DFT results

GeSe (amorphous), reaction Ge-Ge + CH3OH → Ge-OCH3 + H-Ge of one molecule with one Ge-Ge bond, bond length 2.6 Å at one typical site, Ge under attack bonded to 3 Se and 1 Ge, leaving Ge to 2 Se and 1 Ge, inclined 94° and 103° to the bond / PBE0-D3(BJ) on r2SCAN+rVV10 geometries (remark: a learned potential made the glass) / theoretical HOMO–LUMO gap at Γ of the initial molecule-free cell: 1.92 eV / theoretical reactant-state energy gap of the cell at the Gamma point (molecule alongside): 1.94 eV
amorphous LaAlO3, reaction La-O + CH3OH → La-OCH3 + H-O of one molecule with one La-O bond, at one 2.33 Å bond picked as typical, with the attacked La bonded to 7 O, and the leaving O to 1 Al and 2 La at angles of 98° and 131° to the bond / PBE0-D3(BJ) on r2SCAN+rVV10 geometries (remark: a learned potential made the glass; the attacked bond doesn't fully break) / theoretical Eg(Γ) of the product cell: 5.81 eV
MgSiO3 (amorphous), reaction Si-O + HBr → Si-Br + H-O of one molecule with one Si-O bond, for cleavage of one typical Si–O bond of length 1.61 Å, Si center bound to 4 O, departing O bound to 1 Si and 2 Mg, angles at O of 112° and 125° to the bond / PBE0-D3(BJ) on r2SCAN+rVV10 geometries (remark: a learned potential made the glass) / theoretical HOMO–LUMO gap at Γ of the initial molecule-free cell: 5.89 eV
amorphous Ta3N5, reaction Ta-N + NH3 → Ta-NH2 + H-N of one molecule with one Ta-N bond, at one 2.08 Å bond picked as typical, with the attacked Ta bonded to 6 N, and the leaving N to 4 Ta at angles of 99°, 103° and 110° to the bond / PBE0-D3(BJ) on r2SCAN+rVV10 geometries (remark: a learned potential made the glass) / theoretical HOMO–LUMO gap at Γ of the initial molecule-free cell: 3.05 eV